| crystal | symmetry | system | theory | remark | ΔE_f [eV atom⁻¹] | lab value |
|---|---|---|---|---|---|---|
| NaSbTi₂O₆ | C2/m | - | DFT-r2SCAN | - | -2.5 | - |
| AgIn₅S₄Se₄ | P4̄2m | - | DFT-PBEsol | - | -0.5 | - |
| K2AuF | R-3m | - | r2SCAN-L | - | -1.5 | - |
| Ti₂S₃Se | Pm | - | DFT-HSE06 | doubtful: it includes the strain energy of another functional's geometry | -1.4 | - |
| BaSiSe₃ | C2/m | - | DFT (LDA) | - | -1.1 | - |
| AgGaSnO₄ | I4̄ | - | DFT-HSE06 | - | -1.3 | - |
| Ba₄SiGeO₈ | Pmn2₁ | - | r2SCAN+rVV10 | - | -3.1 | - |
| Sc₃CoPd₂Ag₃Zn₃ | Imm2 | - | DFT-PBEsol | - | -0.4 | - |
| CsSrIrH₆ | F4̄3m | - | PET-OMat-S+D3(BJ) (machine-learned potential) | - | -0.5 | - |
| RbKNaTaSe₄ | I4̄ | - | N12 | - | -1.0 | - |
| MgHfZrZn | P4mm | - | DFT-r2SCAN | - | -0.1 | - |
| LaYO₂H₂ | P4̄m2 | (1,1) superlattice | DFT-r2SCAN | - | -2.4 | - |
| NiMoF6 | R-3 | - | DFT-HSE06 | - | -2.6 | - |
| TaNb₃Mo₂C₃ | P3m1 | - | r2SCAN+rVV10+SOC | - | -0.5 | - |
| CdGe₄Te₅ | I4/mmm | - | DFT-PBEsol | - | -0.1 | - |
| BaCaAu2Ag2 | P-3m1 | - | DFT (LDA) | - | -0.5 | - |
| TiFeCuIn | F-43m | - | PET-OMat-S (machine-learned potential) | not the ground state | 0.0 | - |
| Pt₂AuZn | Pmm2 | - | DFT-PBEsol | - | -0.2 | - |
| Ga4Al2PSb5 | P3m1 | - | SevenNet-0 (machine-learned potential) | - | -0.2 | - |
| Al5Ge | Cmmm | - | PET-MAD-S 1.6 (machine-learned potential) | - | 0.1 | - |
| YGe₂ | I4/mmm | - | OFR2 | - | -0.4 | - |
| Zr₂VCN | C2 | - | DFT-PBEsol | - | -1.0 | - |
| Au4CaSb2 | R-3m | - | DFT (LDA) | - | -0.3 | - |
| TiMoS₃Se | Cm | - | rVV10 | - | -1.0 | - |
| Ti8LiPtCu2 | C2/m | - | DFT-HSE06 | - | -0.2 | - |
| CoCuAg₈ | Cmmm | - | PET-OMat-S (machine-learned potential) | not the ground state | 0.1 | - |
| YWN3 | P21/m | - | DFT-r2SCAN | - | -1.2 | - |
| Cd₃PbSn₂S₆ | Pm | - | DFT-PBEsol | - | -0.5 | - |
| Rb5AuI4 | I4/mmm | - | PET-MAD-S 1.6+D3(BJ) (machine-learned potential) | - | -1.6 | - |
| SrCaBiSbO₆ | R3 | - | DFT-PBEsol | - | -2.1 | - |
| NbCr₂Si | Ama2 | - | DFT-PBEsol | - | -0.3 | - |
| MnSe2 | P63/mmc | - | DFT-HSE06 | not the ground state; doubtful: it includes the strain energy of another functional's geometry | -0.4 | MnSe2 (Pa-3): formation enthalpy = -180.5 kJ/mol (298 K) |